When a (101̄1)-oriented surface of Ba-Au compound Ba₄Au₃ (R3̄m, No. 166) (9.4-Å-thick slab) is calculated with hybrid DFT (HSE06) (remark: doubtful: it includes the strain energy of another functional's geometry), the surface energy γ is 0.41 J/m².
We ran DFT (r2SCAN) on the (11-20) surface of KGeVCl6 (P312) (9.8 Å film) (remark: doubtful: the result may have an error that comes from the set-up or the analysis) and found that its maximum atom-resolved spin moment is 1.819 μB.
When the (001) surface of V3SiC (Pnma) (5.6 Å film) is calculated with DFT-PBEsol, the E_vac − EF is 4.24 eV.
We ran DFT (r2SCAN) on GeO₂(010) surface (Pna2₁, No. 33) (10.8-Å-thick slab) and found that its surface energy γ is 1.60 J/m².
We ran PET-MAD-S 1.6 (machine-learned potential) on the titanium palladium antimonide Ti₆PdSb (Pm3̄, No. 200) and found that its heat of formation is -0.38 eV per atom.
When Al2SeSTe (Cc) is calculated with DFT (r2SCAN) (remark: doubtful: two programs disagree under PBEsol), the volume per atom is 27.2 A^3/atom.
When F_N (site 4 of 4) in TaNb₆C₃N₄ (Cm, No. 8) (sublattice concentration 1/12) is calculated with DFT (r2SCAN), the density of states within about 0.4 eV of the Fermi energy is 0.412 states/eV per atom.
When a (110)-oriented surface of strontium calcium sulfide SrCa₄S₅ (C2/m, No. 12) (11.4-Å-thick slab) is calculated with DFT (r2SCAN), the electron affinity is 2.27 eV.
We ran DFT-PBEsol on Cr_Fe (site 4 of 4) in Mn-Fe-Co compound MnFe₉Co₂ (P4/mmm, No. 123) (sublattice concentration 1/18) (remark: doubtful) and found that its density of states within about 0.4 eV of the Fermi energy is 0.932 states/eV per atom, its spin polarization P close to the Fermi level is 10.08 %, its net μ_spin per cell is 46.61 μB and its maximum atom-resolved spin moment is 2.560 μB.
When W₃P₂N (P6̄2c, No. 190) is calculated with DFT-PBEsol, the volume per atom is 13.0 A^3/atom.
When a (100)-oriented surface of calcium iridium iron germanide CaIrFeGe₂ (I4̄m2, No. 119) (6.1-Å-thick slab) is calculated with DFT (r2SCAN), the E_vac − EF is 4.03 eV.
We ran DFT (r2SCAN) on W_Ag in delafossite AgInO₂ (R3̄m, No. 166) (sublattice concentration 1/7) and found that its a is 3.301 Å, its lattice constant c is 19.10 Å, its mean dopant–neighbour distance over the 2 closest atoms is 1.872 Å and its relative change in volume per atom is 1.845 %.